diamond cubic Si, W<sub>Si</sub> defect, charge -1, spin 1/2, about D2d symmetry, nucleus: Si with 4 Si at 2.35 to 2.36 Å, 4.52 Å from the atom with the most spin, mean of 8 alike | HSE06 | integrated spin magnetization in the atom's Voronoi volume: 0.001 electrons
the reactant complex of the gas-phase ligand exchange Mo((CH3)3CN)2Cl2 + AlH3 → MoH((CH3)3CN)2Cl + AlH2Cl, singlet | PW6B95-D3(BJ)//ωB97X-D3(BJ) (remark: not checked against measurements) | H<sub>rel</sub> (298 K, separated reactants as zero): -126.9 kJ/mol
amorphous indium-zinc oxide (1:3 In:Zn), O atom (bonded to 3 In and 1 Zn; 3.65 Å from the defect) at an O vacancy holding one H (charge +1; as H on metal; the missing O was bonded to 1 In and 3 Zn; nearest metals In at 1.8 Å, Zn at 2.1 Å, Zn at 2.2 Å, Zn at 2.2 Å and In at 3.3 Å) | r2SCAN (remark: not checked against measurements; a learned potential made the glass; without the cell's charged background, about 0.2 eV higher per unit of positive charge; with the core hole its sign may differ) | ΔE<sub>B</sub>(O 1s, initial state) with respect to the pristine-film O average: 0.04 eV | O 1s BE shift (initial state only, same atom, defective minus pristine): 0.40 eV
threefold-coordinated N with a dangling bond (bonded to three Ga) near Si<sub>3</sub>N<sub>4</sub>/GaN interfaces on polar GaN faces, 1.0 Å into the GaN from interface 2, the N face, (000-1), of GaN against Si3N4 | HISS (remark: one site in one model; a metastable level in HSE06; the defect moves or rebonds away from this site; a nearby site is lower; a lower state of another sort isn't counted; involves a charge at which the stack's own anions bond to each other; the same calculation in HSE06 failed its lab check on Si and SiC) | +1/0 CTL relative to the GaN VBM: 2.07 eV
O dangling bond with two Al back bonds close to the interface of amorphous Al<sub>2</sub>O<sub>3</sub> on monolayer WSe<sub>2</sub>, 1.3 Å into the amorphous Al2O3 from interface 1, total charge 0, reaction: O-H + H′2 → O-H′ + HH′ | r2SCAN+rVV10 + harmonic transition-state theory (remark: one path at one site in one model; only H's modes are counted; no tunnelling; not checked against measurements) | H/D KIE for the forward step at 125 °C: 4.7 | H/D KIE for the forward step at 400 °C: 3.3 | reverse-rate isotope ratio, H over D, at T = 125 °C: 4.7 | reverse-rate isotope ratio, H over D, at T = 400 °C: 3.3
amorphous Hf2Si2O5N2, reaction Hf-N + H2 → Hf-H + H-N of one molecule with one Hf-N bond, at one 2.46 Å bond picked as typical, with the attacked Hf bonded to 5 O and 3 N, and the leaving N to 1 Si and 3 Hf at angles of 94°, 94° and 127° to the bond, in the product | r2SCAN+rVV10 (remark: a learned potential made the glass; other bonds change too) | Bader effective charge of the Hf being attacked: 2.49 e | net Bader charge on the departing N: -1.80 e | net Bader charge on the reacting molecule's attacking H: -0.50 e | transferred-H Bader charge: 0.45 e
amorphous SiO<sub>2</sub> surface model (OH coverage = 4.1 nm⁻²), band of the bend of OH bonded to Si (mixed with the Si-O stretch of OH bonded to Si; 2 modes per cell) at the reacting site before the step O-H* + O-HfI3* → (O)2HfI2* + HI (earlier: HfI4 binds at O-H and loses I as HI), 1.5 nm² cell | rev-vdW-DF2 (remark: such values missed their lab check in r2SCAN+rVV10; one small patch, and a learned potential made the glass) | harmonic vibrational frequency (intensity-weighted average): 903 cm^-1
ZrHfO<sub>4</sub> (Pc, no. 7), Al<sub>Hf</sub>–Sr<sub>Hf</sub> pair, polar orthorhombic phase, Hf and Zr in alternate (001) planes, charge -3, atom: O with 1 Al at 1.82 Å, 1 Zr at 2.00 Å and 1 Sr at 2.36 Å, 1.8 Å from the defect | r2SCAN ΔSCF (remark: such values missed their lab check) | O 1s XPS chemical shift vs. the equivalent site in the defect-free crystal: -0.85 eV | O 1s core-level binding energy shift relative to the average over O sites in the perfect crystal: -1.07 eV | O 1s BE shift due to initial-state effects, relative to the same lattice site in the pristine bulk: -1.00 eV | screening contribution to the O 1s binding-energy shift with respect to the corresponding site in the pristine crystal: 0.15 eV